Computed values

[r2SCAN] trigonal CuGaGe₃ [P3₁21, no. 152] (remark: doubtful): energy of mixing from CuGe4 and CuGa4 in the P3121 structure = -7.788 meV/atom